Crystal  Symmetry  System  Theory  Remark  Result
NbSiC  P4/nmm  -  mBEEF  -  N(E) within ~0.2 eV of E_F 0.442 states/eV per atom
SnGe4C  I-4m2  +1.5% biaxial strain in the (001) plane  v2-sregTM  doubtful: the average over energy may be far from the value at the Fermi level itself, and can even change the other way  N(E) within ~0.2 eV of E_F 0.187 states/eV per atom
Y2Sc2CAs2  I4/mmm  using the Y2Sc2CSb2 cell parameters  DFT (r2SCAN)  -  N(E) within ~0.2 eV of E_F 0.963 states/eV per atom
HfAl2Mn3  P4/mmm  -  hybrid DFT (HSE06)  -  N(E) within ~0.2 eV of E_F 0.398 states/eV per atom; spin polarization near the Fermi level -37.48 %; highest spin moment of any atom 4.139 μ_B
YLuAl6  P-6m2  -  DFT (LDA)  doubtful  N(E) within ~0.2 eV of E_F 0.334 states/eV per atom
ZrGaCd2  I4/mmm  using the ZrGaTl2 cell parameters  hybrid DFT (HSE06)  -  N(E) within ~0.2 eV of E_F 0.687 states/eV per atom; mean Fermi velocity ⟨v_F⟩ 5.143 10⁵ m/s
CoIrGe2  Pmc21  using the RuIrGe2 cell parameters  hybrid DFT (HSE06)  -  N(E) within ~0.2 eV of E_F 0.242 states/eV per atom; spin polarization near the Fermi level 5.40 %; highest spin moment of any atom 1.318 μ_B
Tl4SbBi3  P-43m  using the In4SbBi3 cell parameters  DFT (LDA)  -  N(E) within ~0.2 eV of E_F 0.147 states/eV per atom